Simulation summary

TaMoNiAl intermetallic (#216), (110) facet, 8.7 Å film
functional: r²SCAN+rVV10
DOS within ~0.2 eV of E_F: 0.676 states/eV per atom